Relaxed structures from a DFT study of the reaction HCOOH* + F* → HCOO* + HF* on Ir(211) precovered with 12.8 F per nm²

They can include metastable forms and reference structures, such as a clean host or a free molecule. Learned potentials proposed many of the starting structures, and made any amorphous part.

A slab (F14Ir72), relaxed in rev-vdW-DF2 with the first 36 atoms held:
86
Lattice="10.5678 0 0 -2.1136 10.3543 0 0 0 25" pbc="T T F"
Ir 9.511 0.863 6
Ir 7.397 2.589 6
Ir 5.284 4.314 6
Ir 3.17 6.04 6
Ir 1.057 7.766 6
Ir -1.057 9.492 6
Ir 3.523 0 6.788
Ir 1.409 1.726 6.788
Ir -0.705 3.451 6.788
Ir 7.75 5.177 6.788
Ir 5.636 6.903 6.788
Ir 3.523 8.629 6.788
Ir 5.988 0.863 7.575
Ir 3.875 2.589 7.575
Ir 1.761 4.314 7.575
Ir -0.352 6.04 7.575
Ir 8.102 7.766 7.575
Ir 5.988 9.492 7.575
Ir 0 0 8.363
Ir 8.454 1.726 8.363
Ir 6.341 3.451 8.363
Ir 4.227 5.177 8.363
Ir 2.114 6.903 8.363
Ir 0 8.629 8.363
Ir 2.466 0.863 9.151
Ir 0.352 2.589 9.151
Ir 8.806 4.314 9.151
Ir 6.693 6.04 9.151
Ir 4.579 7.766 9.151
Ir 2.466 9.492 9.151
Ir 7.045 0 9.938
Ir 4.932 1.726 9.938
Ir 2.818 3.451 9.938
Ir 0.705 5.177 9.938
Ir -1.409 6.903 9.938
Ir 7.045 8.629 9.938
Ir 9.503 0.845 10.725
Ir 7.392 2.563 10.704
Ir 5.279 4.298 10.69
Ir 3.141 6.031 10.703
Ir 1.034 7.748 10.732
Ir -1.061 9.471 10.73
Ir 1.42 1.701 11.481
Ir 9.833 3.445 11.469
Ir 7.723 5.157 11.505
Ir 5.615 6.871 11.501
Ir 3.512 8.605 11.507
Ir 1.406 10.339 11.519
Ir 1.787 4.325 12.245
Ir 5.983 0.855 12.303
Ir -0.376 6.043 12.327
Ir 8.073 7.749 12.3
Ir 6.011 9.462 12.306
Ir 3.893 2.595 12.364
Ir 6.33 3.422 13.022
Ir 4.216 5.158 13.01
Ir 0.053 0.059 13.06
Ir 8.492 1.766 13.053
Ir 2.144 6.95 13.066
Ir 0.036 8.686 13.077
Ir 0.369 2.642 13.734
Ir 2.488 0.921 13.808
Ir 8.793 4.32 13.814
Ir 6.673 5.997 13.81
Ir 4.6 7.733 13.799
Ir 2.51 9.528 13.808
Ir 5.116 1.729 14.63
Ir 2.728 3.553 14.561
Ir 0.585 5.076 14.552
Ir 9.081 6.765 14.59
Ir 6.949 8.483 14.639
Ir 4.901 10.275 14.551
F 8.316 1.435 15.144
F 1.788 6.636 15.14
F -0.233 8.316 15.134
F 8.226 10.086 15.116
F 6.234 5.45 15.604
F 4.21 7.229 15.613
F 2.193 0.674 15.7
F 8.478 3.897 15.684
F 2.175 9.154 15.659
F 4.338 3.289 15.805
F 1.623 4.153 16.215
F 8.013 7.491 16.204
F 5.773 9.349 16.195
F 5.622 1.155 16.402
